GeLi$_2$Se$_4$Sr [I$\bar{4}$2m] was studied in DFT (r2SCAN), where its formation energy equals -1.31 eV per atom.
strontium chloride (SrCl$_2$) [P6$_3$mc] was studied in r2SCAN+rVV10, where its formation energy equals -2.85 eV per atom. When SrCl2 (cubic, Fm-3m) is measured, the formation enthalpy is -828.9 kJ/mol (298 K).
Within r2SCAN+rVV10, AlF$_4$H$_3$O [C2/m] is found to have a formation energy of -2.48 eV per atom.
Within r2SCAN+U, F$_3$HgMo [Pm$\bar{3}$m] is found to have a formation energy of -2.01 eV per atom.
magnesium metavanadate (MgV$_2$O$_6$) [C2] was studied in DFT (r2SCAN), where its formation energy equals -2.60 eV per atom. Experiment gives MgV2O6 (C2/m) a formation enthalpy of -2202 kJ/mol, or -2.536 eV/atom (298 K).
GeNb$_2$Ni$_3$ [P6$_3$/mmc] was studied in DFT (r2SCAN), where its formation energy equals -0.38 eV per atom.
Within r2SCAN+rVV10, BiCuSe$_2$ [R$\bar{3}$m] is found to have a formation energy of -0.23 eV per atom. As measured, BiCuSe2 (phase not stated) has a formation enthalpy of -105.9 kJ/mol (298 K, EMF).
F$_5$KMgSr [P4/nmm] was studied in r2SCAN+rVV10, where its formation energy equals -3.81 eV per atom.